single bismuth atom on the (0001) face of cobalt; RPBE; nearest-neighbour distance to Co at the preferred adsorption site: 2.64 angstrom; height h at the preferred adsorption site, above the top atom of the clean surface: 2.20 angstrom; net Bader charge at the lowest-energy adsorption site: 0.16 e; Hirshfeld spin moment (absolute value) of the adsorbed atom at its global-minimum adsorption site: 0.15 Bohr magnetons; hcp−fcc hollow-site energy difference: -0.001 eV